## [VO(NH₂OH)(H₂O)₄]²⁺(aq), distorted octahedral, doublet, ligand bound by 1 O on N, protonated at amine N; ligand, in any protonation state: hydroxylamine
B3LYP-D4/C-PCM with no outer waters results
bond length from V to the ligand's O on N: 1.936 Å
d(V–O_oxo): 1.582 Å
length of the shortest V–OH₂ bond: 2.053 Å
maximum V–O(water) bond length: 2.264 Å